DFT results

According to mBEEF, LaCu2AsP in Cmcm (remark: doubtful: it includes the strain energy of another functional's geometry) has a ΔH_mix relative to LaCu2P2 (I4/mmm) and LaCu2As2 (I4/mmm) of 2.386 meV atom⁻¹.